Cs4KNiO4 in P21/c; r2SCAN+U; Debye sound velocity 1.45 km s⁻¹; maximum sound velocity over all directions 3.21 km s⁻¹; lowest elastic wave velocity along any direction 0.97 km s⁻¹; polycrystalline specific acoustic impedance ρv_L 11.7 MRayl; amorphous limit of the lattice thermal conductivity at 300 K from the Cahill model 0.33 W m-1 K-1